Simulation summary

[DFT-HSE06] Fr₄OsO₄ (I4/m, tetragonal): calculated energy band gap = 2.16 eV
[DFT-HSE06] TiRh4Zn2Ge (P4/mmm): calculated energy band gap = 0.00 eV
[r2SCAN+U] KLiPu₂O₄ (Cmcm, orthorhombic): calculated energy band gap = 0.89 eV
[DFT-r2SCAN] Ag3ZnGa6 (P-3m1): calculated energy band gap = 0.00 eV
[DFT-HSE06] BaCaTe₂ (C2/m, monoclinic): calculated energy band gap = 2.19 eV
[GW (G₀W₀@r2SCAN)] monoclinic Na₂CO₃: calculated energy band gap = 8.01 eV
[DFT-r2SCAN] Ni₅AlAs (P4/mmm, tetragonal): calculated energy band gap = 0.00 eV
[DFT-r2SCAN] CaAg₂Se₂ (P-3m1, trigonal): calculated energy band gap = 1.04 eV
[DFT-HSE06] FrFeCr₂O₈ (P-3, trigonal): calculated energy band gap = 3.25 eV
[DFT-r2SCAN] TaV₂Rh (P4₂/mmc, tetragonal): calculated energy band gap = 0.00 eV
[DFT-HSE06] Cs₂Rb₃InCl₆ (C2/m, monoclinic): calculated energy band gap = 4.39 eV
[DFT-r2SCAN] Mn2Ru3Ga (Cmmm): calculated energy band gap = 0.00 eV
[r2SCAN+U] RaCoPoO₆ (C2, monoclinic): calculated energy band gap = 1.82 eV
[DFT-HSE06] HgSc₂S₄ (Fd-3m, cubic): calculated energy band gap = 1.13 eV
[DFT-HSE06] Yb₆NpO₁₂ (R-3, rhombohedral): calculated energy band gap = 3.64 eV
[DFT-HSE06] Rb2U3O8(TeO3)2 (P-1): calculated energy band gap = 3.90 eV